Formula; Symmetry; Method; Remark; Electron effective mass m* [m_e]
Bi2CrAlO6 (bismuth chromium aluminum oxide); R3; DFT (r2SCAN); -; 0.46
Li2AgCl3; Immm; BEEF-vdW; -; 0.49
InAl3SbAs3; P3m1; DFT (r2SCAN); -; 0.12
FrNa2TaO4 (francium sodium tantalum oxide); I-42m; MS1; -; 0.49
Cd2MnTe3 (cadmium manganese telluride); P6_3mc; SOGGA; "not the ground state; doubtful"; 0.81
Mg2Cd3S4Se; R3m; DFT (r2SCAN); -; 0.20
Sr4SnGeO8; C2/m; DFT (PBEsol); -; 0.37
Be2ZnCdS4 (beryllium zinc cadmium sulfide); Pm; vdW-DF-cx; -; 0.29
SnGeSi2O8; Cmm2; DFT (PBEsol); -; 0.31
RbLiWO4 (rubidium lithium tungsten oxide); I-4; DFT (r2SCAN); -; 0.72
Al2AsSb; P-4m2; DFT (r2SCAN); -; 0.18
BaSrGa4O8; P-31m; DFT (PBEsol); -; 0.34